Computed values

Task: estimate the PET-OMAD-S (machine-learned potential) result for Hf₃CN₂ (P3̄m1).
Answer: shear modulus (Hill average) 165.0 GPa, Young's modulus (Hill average) 406.2 GPa, elastic constant C11 462.5 GPa, elastic constant C12 134.0 GPa, elastic constant C13 161.8 GPa and elastic constant C33 425.9 GPa

Q: What does MACE-MPA-0 (machine-learned potential) give for La₄N₂O₃ (C2/m)?
A: The shear modulus (Hill average) is 33.65 GPa, the Young's modulus (Hill average) is 88.17 GPa, the Poisson's ratio (Hill average) is 0.310, the longitudinal speed of sound in a polycrystal is 4.509 km/s, the transverse speed of sound in a polycrystal is 2.365 km/s and the elastic Debye temperature is 293.2 K.

Task: estimate the PET-MAD-S 1.6 (machine-learned potential) result for magnesium hexafluorostannate (Fm3̄m).
Answer: shear modulus (Hill average) 40.33 GPa, Young's modulus (Hill average) 103.7 GPa, elastic constant C11 197.2 GPa, elastic constant C12 22.54 GPa, elastic constant C44 22.62 GPa and Poisson's ratio (Hill average) 0.286

Q: What does PET-OMat-S (machine-learned potential) give for Nb₈Cu (I4/mmm)?
A: The shear modulus (Hill average) is 37.22 GPa, the Young's modulus (Hill average) is 104.0 GPa, the elastic constant C11 is 227.7 GPa, the elastic constant C12 is 144.3 GPa, the elastic constant C13 is 136.7 GPa and the elastic constant C33 is 237.3 GPa.

Task: estimate the MACE-MPA-0 (machine-learned potential) result for Mg3AlGaO6 (R3m).
Answer: shear modulus (Hill average) 42.25 GPa, Young's modulus (Hill average) 115.7 GPa, elastic constant C11 205.5 GPa, elastic constant C12 152.9 GPa, elastic constant C13 89.55 GPa and elastic constant C33 255.4 GPa

Q: What does SevenNet-0 (machine-learned potential) give for InSnSb (P3m1)?
A: The shear modulus (Hill average) is 13.27 GPa, the Young's modulus (Hill average) is 33.70 GPa, the elastic constant C11 is 42.41 GPa, the elastic constant C12 is 13.42 GPa, the elastic constant C13 is 19.31 GPa and the elastic constant C33 is 31.74 GPa.

Task: estimate the PET-MAD-S 1.6 (machine-learned potential) result for LaYSeTe (R3m).
Answer: shear modulus (Hill average) 27.25 GPa, Young's modulus (Hill average) 71.51 GPa, elastic constant C11 99.52 GPa, elastic constant C12 37.98 GPa, elastic constant C13 52.58 GPa and elastic constant C33 85.38 GPa

Q: What does SevenNet-l3i5 (machine-learned potential) give for NiAg₂SnTe₄ (I4̄2m)?
A: The shear modulus (Hill average) is 8.02 GPa, the Young's modulus (Hill average) is 22.77 GPa, the elastic constant C11 is 53.70 GPa, the elastic constant C12 is 46.84 GPa, the elastic constant C13 is 42.30 GPa and the elastic constant C33 is 52.43 GPa.

Task: estimate the PET-MAD-S 1.6 (machine-learned potential) result for KRb3Mg4Bi4 (I4mm).
Answer: shear modulus (Hill average) 13.60 GPa, Young's modulus (Hill average) 33.37 GPa, highest zone-centre vibration of the computed cell 255.2 cm⁻¹, energy of mixing from RbMgBi and KMgBi in the P4/nmm structure 1.440 meV/atom, Poisson's ratio (Hill average) 0.227 and longitudinal speed of sound in a polycrystal 2.823 km/s

Task: estimate the PBEsol result for Ca₄SnN₄ (P1̄).
Answer: shear modulus (Hill average) 41.23 GPa, Young's modulus (Hill average) 107.3 GPa, Poisson's ratio (Hill average) 0.301, longitudinal speed of sound in a polycrystal 6.188 km/s and transverse speed of sound in a polycrystal 3.301 km/s

Q: What does PBEsol give for KAgAsCl6 (C2)?
A: The shear modulus (Hill average) is 4.65 GPa, the Young's modulus (Hill average) is 12.45 GPa, the Poisson's ratio (Hill average) is 0.337, the longitudinal speed of sound in a polycrystal is 2.601 km/s, the transverse speed of sound in a polycrystal is 1.289 km/s and the elastic Debye temperature is 140.8 K.

Q: What does SevenNet-l3i5 (machine-learned potential) give for In4BAs5 (Imm2)?
A: The shear modulus (Hill average) is 20.21 GPa, the Young's modulus (Hill average) is 53.25 GPa, the Poisson's ratio (Hill average) is 0.318, the Vickers hardness (empirical estimate) is 3.052 GPa, the longitudinal speed of sound in a polycrystal is 3.741 km/s and the transverse speed of sound in a polycrystal is 1.935 km/s.